DFT results

Task: estimate the DFT-HSE06 result for a neutral vacant oxygen site (2-fold site) in AgO3Ru (No. 47) (supercell of 30 atoms).
Answer: density of electronic states g(E) within roughly 0.4 eV on either side of the Fermi level 0.303 states/eV per atom

Q: What does DFT-r2SCAN give for the (100) surface of Rh5Al (Cmmm) (11.3 Å film)?
A: The density of electronic states g(E) within roughly 0.2 eV on either side of the Fermi level is 1.248 states/eV per atom.

Task: estimate the r2SCAN+SOC result for a neutral Si interstitial in Si7C5Ge2 (Imm2) (28-atom cell).
Answer: density of electronic states g(E) within roughly 0.4 eV on either side of the Fermi level 0.116 states/eV per atom

Q: What does DFT-PBEsol give for the (010) surface of CaBiS2Br (C2/m) (4.0 Å film)?
A: The theoretical bandgap is 2.6 eV.

Q: What does DFT-PBEsol give for gold on the zinc site in Ag3Y4Zn (No. 123) (1 in every 4 substituted)?
A: The density of electronic states g(E) within roughly 0.4 eV on either side of the Fermi level is 0.847 states/eV per atom.

Task: estimate the DFT-HSE06 result for beryllium on the cadmium site in cadmium silicon diphosphide chalcopyrite (1 in every 8 substituted) (remark: doubtful: it includes the strain energy of another functional's geometry).
Answer: substitution energy 0.1 eV

Q: What does DFT-r2SCAN give for the (100) facet of CdMgO6Zn4 (No. 12) (6.5 Å thick layer)?
A: The mean nearest-neighbour (NN) spacing is 2.152 angstrom, the z_max − z_min of the slab's atomic positions is 4.577 angstrom and the shortest interatomic distance is 2.068 angstrom.

Task: estimate the r2SCAN+SOC result for cadmium on the indium site (site 3 of 3) in AgIn5 (No. 123) (1 in every 20 substituted).
Answer: density of electronic states g(E) within roughly 0.4 eV on either side of the Fermi level 0.416 states/eV per atom

Task: estimate the DFT-r2SCAN result for Pd substituting for Fe (next to 8 Fe) in D03 Fe3Ga (Fm-3m) (1 in 24).
Answer: substitution energy 0.4 eV

Task: estimate the DFT-r2SCAN result for the (110) facet of GaRhTiV (No. 216) (8.6 Å thick layer).
Answer: theoretical bandgap 0.0 eV

Q: What does DFT-HSE06 give for rhenium on the germanium site in pyrite-type GeN2 (No. 205) (1 in every 8 substituted) (remark: doubtful)?
A: The theoretical max. energy gap near EF is 1.290 eV.

Q: What does r2SCAN+SOC give for Ca10Hg5In (No. 65) (close dopant pair) (remark: doubtful: it includes the strain energy of another functional's geometry)?
A: The defect–defect interaction energy (negative if attractive) is -0.053 eV.

Task: estimate the MACE-MPA-0 (machine-learned potential) result for RbKCd2As2 (P-3m1).
Answer: lowest optical-branch frequency at the BZ center (negative for an imaginary mode) 35.92 cm-1

Task: estimate the DFT-r2SCAN result for In2Ga3P4As (Cm).
Answer: effective mass of electrons 0.09 m_0

Task: estimate the DFT-PBEsol result for a neutral vacant yttrium site in AgSe4Sr2Y (No. 10) (supercell of 32 atoms) (remark: doubtful).
Answer: total magnetization of the cell 1.079 Bohr magnetons

Task: estimate the DFT-PBEsol result for Sn substituting for In in InAl3N2P2 (Pm) (1 in 4).
Answer: theoretical E_LUMO − E_HOMO 0.000 eV